[transition-state theory on HSE06-D3(BJ)//r2SCAN+rVV10] otherwise bare Si(001)-(2×1), reaction SiH2Cl* → SiHCl* + H* (decomposition of an adsorbed fragment; the group's H moves to a surface Si atom that is three or more bonds from its site, and its Si atom bonds to a surface Si atom that is two bonds from its site) at the two atoms of one dimer (Si-SiH2Cl and Ge-Cl), cell cross-section 2.36 nm² parallel to the surface (remark: r2SCAN+rVV10 missed its lab check on barriers; a bare dimer is flat rather than buckled in some state; a spin crossing wasn't calculated; its electronic state is in doubt; may be too high, as neighbouring dimers tilt alike at a saddle; the reference surface relaxed to a lower form): log10[k(400 °C)/s⁻¹] = 5.3
[transition-state theory on ωB97M-V//r2SCAN+rVV10] hydroxylated α-cristobalite SiO2(101) with 4.9 single silanols per nm², reaction O-Co(iPr-amd)* + H2O + H2O → O-Co(OH)* + HiPr-amd + H2O (co-reactant's ligand exchange; following O-H* + Co(iPr-amd)2 → O-Co(iPr-amd)* + HiPr-amd; the grafted Co is bonded to one O and one OH of the surface; iPr-amd = N,N'-diisopropylacetamidinato), cell cross-section 1.63 nm² parallel to the surface (remark: r2SCAN+rVV10 missed its lab check on barriers; the products lie above the transition state; the reference surface isn't in its lowest form; the reference surface relaxed to a lower form): base-10 logarithm of the rate constant (s⁻¹) at 100 °C, with the adsorbed state as the initial state = 8.7, base-10 logarithm of the rate constant (s⁻¹) at 200 °C, with the adsorbed state as the initial state = 9.4, base-10 logarithm of the rate constant (s⁻¹) at 300 °C, with the adsorbed state as the initial state = 9.8, base-10 logarithm of the rate constant (s⁻¹) at 400 °C, with the adsorbed state as the initial state = 10.1